DFT results

Crystal & Space group & Functional & Result \\
\hline
orthorhombic KLaSiO4 (201) surface & Pnma, #62 & r2SCAN & specific surface energy 0.80 J/m^2 \\
orthorhombic YPd4AgHg & Cmmm, #65 & r2SCAN & formation enthalpy -0.55 eV per atom \\